DFT results

DD-PBE0 predicts that Ca2MgSi2Se7 (P-421m) has an onset of the high-absorption region (α ≥ 10/μm) of 4.254 eV, a power reflection coefficient at 589 nm of 15.98 %, a n at 589 nm of 2.332, a k at 589 nm of 0.000, a n at 193 nm of 2.453 and a k at 193 nm of 1.752.

r2SCAN meta-GGA predicts that BaAgAlF6 (P312) (at 3 GPa) has an onset of the high-absorption region (α ≥ 10/μm) of 6.868 eV, a power reflection coefficient at 589 nm of 3.978 %, a n at 589 nm of 1.498, a k at 589 nm of 0.000, a n at 193 nm of 1.690 and a k at 193 nm of 0.047.

mBJ predicts that Pb2SnO4 (I4/mmm) (at 3 GPa) has an onset of the high-absorption region (α ≥ 10/μm) of 3.429 eV, a power reflection coefficient at 589 nm of 16.63 %, a n at 589 nm of 2.377, a k at 589 nm of 0.000, a n at 193 nm of 2.308 and a k at 193 nm of 1.446. When Pb2SnO4 (lead-tin yellow type I, P42/mbc) at ambient pressure is measured, the refractive index is 2.29 (at 589 nm).

evGW@r²SCAN predicts that Sc4Si3GeO14 (R-3m) has an onset of the high-absorption region (α ≥ 10/μm) of 8.088 eV, a power reflection coefficient at 589 nm of 8.913 %, a n at 589 nm of 1.851, a k at 589 nm of 0.000, a n at 193 nm of 2.080 and a k at 193 nm of 0.000.

r2SCAN meta-GGA predicts that andalusite (Al2SiO5) (at 8 GPa) has an onset of the high-absorption region (α ≥ 10/μm) of 8.395 eV, a power reflection coefficient at 589 nm of 5.678 %, a n at 589 nm of 1.626, a k at 589 nm of 0.000, a n at 193 nm of 1.794 and a k at 193 nm of 0.022. In experiments on Al2SiO5 (andalusite, Pnnm) at ambient pressure, the refractive index is 1.639 (at 589 nm, mean over directions).

r²SCAN+rVV10 gives Mg2Ge3ZnO6 (Pm) an onset of the high-absorption region (α ≥ 10/μm) of 2.192 eV, a power reflection coefficient at 589 nm of 23.04 %, a n at 589 nm of 2.816, a k at 589 nm of 0.272, a n at 193 nm of 2.208 and a k at 193 nm of 1.267.

HSE06 hybrid DFT predicts that Mg3OSe2 (Immm) has an onset of the high-absorption region (α ≥ 10/μm) of 4.672 eV, a power reflection coefficient at 589 nm of 16.30 %, a n at 589 nm of 2.354, a k at 589 nm of 0.000, a n at 193 nm of 3.279 and a k at 193 nm of 1.460.

r2SCAN meta-GGA gives RbAgSiCl6 (P312) (at 1 GPa) an onset of the high-absorption region (α ≥ 10/μm) of 5.473 eV, a power reflection coefficient at 589 nm of 7.872 %, a n at 589 nm of 1.780, a k at 589 nm of 0.000, a n at 193 nm of 2.119 and a k at 193 nm of 0.357.

HSE06 hybrid DFT predicts that Lu2O3 (Cmcm) ((010)-plane biaxial strain: -3%, cell clamped out of plane) has an onset of the high-absorption region (α ≥ 10/μm) of 5.288 eV, a power reflection coefficient at 589 nm of 11.91 %, a n at 589 nm of 2.054, a k at 589 nm of 0.000, a n at 193 nm of 2.408 and a k at 193 nm of 0.248. In the lab, unstrained Lu2O3 (Ia-3) shows a refractive index of 1.91 (ceramic).

DFT (PBEsol) gives ordered AlP0.4As0.6 (I-4m2) (at 2 GPa) an onset of the high-absorption region (α ≥ 10/μm) of 3.083 eV, a power reflection coefficient at 589 nm of 30.61 %, a n at 589 nm of 3.477, a k at 589 nm of 0.002, a n at 193 nm of 1.161 and a k at 193 nm of 2.600.

HSE06 hybrid DFT gives HfGeO4 (Cmmm) ((100)-plane biaxial strain: -3.6%, cell clamped out of plane) an onset of the high-absorption region (α ≥ 10/μm) of 6.922 eV, a power reflection coefficient at 589 nm of 10.21 %, a n at 589 nm of 1.939, a k at 589 nm of 0.000, a n at 193 nm of 2.250 and a k at 193 nm of 0.112.

r²SCAN-L predicts that CaGe3Te4 (Pm) has an onset of the high-absorption region (α ≥ 10/μm) of 1.075 eV, a power reflection coefficient at 589 nm of 50.58 %, a n at 589 nm of 4.352, a k at 589 nm of 2.565, a n at 193 nm of 1.075 and a k at 193 nm of 1.795.

r2SCAN meta-GGA gives YAlCO (P63mc) an onset of the high-absorption region (α ≥ 10/μm) of 2.798 eV, a power reflection coefficient at 589 nm of 24.05 %, a n at 589 nm of 2.925, a k at 589 nm of 0.000, a n at 193 nm of 2.194 and a k at 193 nm of 1.049.

r2SCAN meta-GGA gives BiTaO4 (Pnna) an onset of the high-absorption region (α ≥ 10/μm) of 4.246 eV, a power reflection coefficient at 589 nm of 17.57 %, a n at 589 nm of 2.443, a k at 589 nm of 0.000, a n at 193 nm of 1.999 and a k at 193 nm of 1.832.

r²SCANh predicts that Zr4Au4AlGa3 (P-43m) (+1% [001] uniaxial strain) has an onset of the high-absorption region (α ≥ 10/μm) of 1.440 eV, a power reflection coefficient at 589 nm of 47.83 %, a n at 589 nm of 5.222, a k at 589 nm of 1.151, a n at 193 nm of 1.673 and a k at 193 nm of 2.066.

r2SCAN meta-GGA predicts that MgCd2Zn2O5 (I-4m2) has an onset of the high-absorption region (α ≥ 10/μm) of 2.585 eV, a power reflection coefficient at 589 nm of 13.01 %, a n at 589 nm of 2.047, a k at 589 nm of 0.359, a n at 193 nm of 1.916 and a k at 193 nm of 0.568.